{"compound": "Ba2CaCr2O6", "space_group": "I4/mmm", "method": "r2SCAN+U", "1D u_rms(Ba) at 298 K [angstrom]": 0.073, "1D u_rms(Ca) at 298 K [angstrom]": 0.077, "1D u_rms(Cr) at 298 K [angstrom]": 0.062, "1D u_rms(O) at 298 K [angstrom]": 0.083}